Crystal & Space group & Case & Method & Result \\
\hline
In5GaN6 & #156 & -3% uniaxial strain along [11-20] & r2SCAN & V/N 14.8 Å^3/atom \\
Ga4C & R-3m & +1% biaxial strain in the (0001) plane, other dimensions held & r2SCAN & electronic density of states near the Fermi level (within about 0.4 eV) 0.221 states/eV per atom; elastic strain energy 1.748 meV per atom; mean in-plane normal stress in the tension-positive convention 1.417 GPa \\
zinc-blende FeO & - & on the lattice of ZnO & PBEsol & mean nearest-neighbor separation 1.974 Å; mean Fe-site bond distance (CN = 4) 1.974 Å \\
Ge3HfO8 & #71 & +0.75% uniaxial strain along [010] & PBEsol & lattice parameter a 5.945 Å; unit-cell parameter b 6.392 Å; cell parameter along the c axis 6.490 Å; ρ 7.061 g/cm³; mean nearest-neighbor separation 1.911 Å; shortest O–X distance (X in the first shell) 1.885 Å \\